DFT results

Task: estimate the GGA-PBEsol result for TaPO5 (space group C2/m).
Answer: ⟨dNN⟩ for Ta 1.718 Å